DFT results

Q: What does a fit to the RPA's screening (on r2SCAN's bands) give for X2-scandium monosilicate?
A: The range-separation parameter is 1.42 Å⁻¹.